DFT results

O-site C near the a-SiO2/a-InGaZnO4 interface, in the amorphous InGaZnO4, 1.7 Å away from interface 1 by DFT-r2SCAN (remark: one site in one model; one charge is only metastable; the glass itself may hold the carrier; includes a wider rearrangement of the stack; an unsure charge correction; the same calculation in HSE06 missed its lab check) → E(+4/+2) − EV, with EV of amorphous InGaZnO4 1.94 eV